Crystal, Space group, Case, observed, Theory, Remark, Largest spin moment on one atom [μB]
O4 Ta1 V1, "P-4m2, tetragonal", on the lattice of ScTaO4, -, GGA-PBE, doubtful, 1.842
Rb2Ni3MnF12, R-3m, -, -, r²SCAN, -, 2.970
Ba1 Mn1 O3, "R3m, rhombohedral", +1.5% biaxial strain in the (0001) plane, "unstrained Ba1 Mn1 O3 (hexagonal, P63/mmc): ordered moment 3 μB (for Mn, 1.8 K)", optB88-vdW, -, 2.476
Co1 Fe2 Mo3 O12, "Cmm2, orthorhombic", -, -, r²SCAN, -, 4.090